crystal  symmetry  system  method  remark  result
perovskite-structured NaTaO3  -  (111) epitaxial film at a biaxial misfit strain of -2%, P21/c phase, pseudocubic axes chosen so that a ≤ b ≤ c  LDA  not checked against measurements  lattice parameter a 3.806 Å; b-axis length 3.823 Å; lattice constant c 3.823 Å; formula-unit volume 55.57 Å^3; mean interoctahedral B–X–B bond angle 152.7 degrees; maximum deviation of the cell angles from 90° 1.6 degrees
product-side complex in the gas-phase protolytic ligand exchange ScHBr2 + H2 → ScH2Br + HBr  -  2S+1 = 1  ωB97X-D3(BJ)  -  d(H–Br) for the bond formed by the reaction 1.44 Å; Mayer bond order of the new H–Br bond made by the reaction 0.90
Sc in place of one Ru atom 3.9 Å below the stepped Ru(10-15) surface  -  -  BEEF-vdW on rescaled rev-vdW-DF2 geometries  the same calculation in rev-vdW-DF2 missed its lab check on pure metals  energy to replace one ruthenium atom with scandium using the elemental solids as reservoirs -0.61 eV
bcc-W Σ19 (116)[1-10] symmetric tilt grain boundary containing C  -  interstitial impurity, 3.23 impurity atoms per nm²  PBEsol + Landauer transport  the same calculation in r2SCAN missed its lab check on pure metals' clean boundaries; the functionals differ widely on the added resistance; may not be converged  excess specific resistance relative to the clean boundary -0.060 fΩ m²; RA product 1.13 fΩ m²; average reflection probability R 51.9 %; area-normalized Landauer conductance 0.4611 ×10¹⁵ S/m²
H2 adsorbate on the Ti-terminated face of bare TiN(111)  -  coverage 1.08 per nm², reacted: split into 2 × H (on Ti), 1 H-H bond opened  r²SCAN+rVV10  this method missed its lab check; the slab's magnetism is unchecked; the slab's magnetism is probably much exaggerated; other products may be lower  reaction energy for chemisorption from the gas, with reaction at the surface (negative = exothermic) -2.75 eV
amorphous Ga-Zn mixed oxide with a molar Ga-to-Zn ratio of 1:2  -  O atom (bonded to 1 Ga and 2 Zn; 3.43 Å from the defect) at an O vacancy with one H 2.1 Å away (charge +1; as H on metal; the missing O was bonded to 3 Ga; the metals nearest to the vacant site are Ga at 1.9 Å, Ga at 2.2 Å, Ga at 2.4 Å, Zn at 2.6 Å and Zn at 2.7 Å)  LAK on r²SCAN geometries  such values missed their lab check; a learned potential made the glass  NQCC C_Q for ¹⁷O 5.26 MHz
amorphous Ga-Zn mixed oxide with a molar Ga-to-Zn ratio of 5:1  -  H atom (of a hydroxyl; nearest O at 0.972 and 1.89 Å; its O has Ga at 1.97 Å (which has 4 O), Ga at 2.22 Å (5 O), Zn at 2.22 Å (5 O)) at interstitial H (charge -1; as a hydroxyl; nearest metals Ga at 2.2 Å, Zn at 2.5 Å, Ga at 2.5 Å, Ga at 2.7 Å and Ga at 3.1 Å)  LAK on r²SCAN geometries  such values missed their lab check, which had only other elements; a learned potential made the glass; metals trap two of the electrons; includes a lasting rearrangement of the glass  ²H C_Q 0.267 MHz; asymmetry parameter η of the electric field gradient tensor 0.06
bare monoclinic HfO2(-111)  -  one impact of a neutral 50 eV Kr atom, incident along the normal, aimed at a point 0.1 Å from the highest Hf atom, on a line that passes 1.69 Å from O at the top and 0.10 Å from Hf 0.9 Å below the top, slab at 0 K, at the moment of the greatest force on the projectile  r²SCAN molecular dynamics  one trajectory, not a mean  force F exerted on the projectile 120.5 eV/Å; d(projectile–nearest Hf) 1.51 Å; projectile depth below the topmost host atom (negative if above) -0.50 Å; E_k(projectile) 3.43 eV
alpha-Al2O3  R-3c  Mg on Al's site next to N on O's site, charge 0, spin 1, about C1 symmetry, nucleus: N with 3 Al at 1.91 to 2.25 Å and 1 Mg at 2.30 Å, part of the defect and with the most spin  HSE06  -  p contribution to the site's PAW-sphere spin magnetisation 1.074 electrons
S in place of Si at the WSi2(110) (tetragonal) / TiN(111) (Ti-terminated) coincidence interface  -  substituting on the most compressed Si site, one solute atom per 0.71 nm², matched at 4:9 surface cells, rotated by 0.2°, TiN strained by 1.2% and 0.4%  r2SCAN  not checked against measurements; an idealized interface, with no sites tried inside the TiN  E_seg relative to a substitutional site in bulk WSi2 (negative if bound) -1.43 eV
bilayer of PtSSe (S-Pt-Se from the bottom) sliding from AbC AbC to AbC BcA stacking  -  stacking sequence read from the bottom up, capital letters denote anions  optB86b-vdW  not checked against measurements  unit-cell parameter frozen at the single-layer value 3.625 Å; change in the electrostatic potential step (top vacuum minus bottom vacuum) 107.3 mV; switchable 2D polarization (half the absolute change in out-of-plane dipole moment per unit area) 0.475 pC/m
4H-silicon carbide  -  Be replacing Si, 4H polytype, charge 0, spin 1, on the hexagonal site of Si, about Cs symmetry, nucleus: Si with 4 C at 1.87 to 1.89 Å, 1.87 Å from the atom with the most spin, mean of 2 alike  HSE06  -  net unpaired spin inside the atomic Voronoi polyhedron 0.001 electrons; PAW-sphere s spin population of the atom -0.003 electrons; p contribution to the site's PAW-sphere spin magnetisation -0.006 electrons; d-orbital spin population in the atom's PAW sphere 0.007 electrons
a-InGaZnO (In:Ga:Zn = 10:1:1)  -  In atom (with a share of the trapped electrons; neighbours O at 2.08, 2.15, 2.16 and 2.20 Å; nearest metal In at 2.96 Å; 2.75 Å from the defect) at an O vacancy (charge 0; the missing O was bonded to 3 In; nearest metals In at 2.1 Å, In at 2.2 Å, In at 2.8 Å, In at 3.6 Å and In at 3.6 Å)  HSE06 on r²SCAN geometries  such values missed their lab check, which had only other elements; a learned potential made the glass; it may ionize in a larger cell; includes a lasting rearrangement of the glass  ¹¹⁵In quadrupolar coupling constant C_Q 301 MHz; asymmetry parameter η of the electric field gradient tensor 0.34
adsorbate-free cubic-phase TaN(100) with structural distortion  -  surface Ta atom (bonded to 5 N, and to N of the adsorbate; 0.6 Å below the adsorbate-free surface's top heavy atom) beside intact adsorbed NMe3, areal coverage of 0.65 per square nanometer  RPBE ΔSCF on r²SCAN+rVV10 geometries  its lab check passed, but had no case like this; the thin slab distorts; the surface is metastable, as it has a lower form; the slab is probably too thin, so it may be 0.4 eV off  Ta 4f7/2 binding energy shift relative to the substrate peak -0.13 eV
SiI2N(CH3)2/Ti5Si3(0001) with mixed Si/Ti termination  -  -  optB88-vdW//rev-vdW-DF2  the same calculation in rev-vdW-DF2 missed its lab check; the program warned about an electronic state; some starts fell apart, so it may be short-lived  formation energy with gas-phase CH4, NH3, SiH4, HI and H2 molecules as reference -3.64 eV
activated complex in the gas-phase protolytic reaction between Rh(OH)2F4 and H2O that yields Rh(OH)3F3 and HF  -  on the quartet potential energy surface  ωB97X-D3(BJ)  -  imaginary frequency magnitude 183 cm^-1; length of the additional O–O bond between the two reactants 2.11 Å; O-O Mayer index, additional bond between the reaction partners 0.27; overall charge on the first reactant's atoms by Hirshfeld (stockholder) partitioning -0.17 e; α minus β electron population on the first reactant's atoms 2.24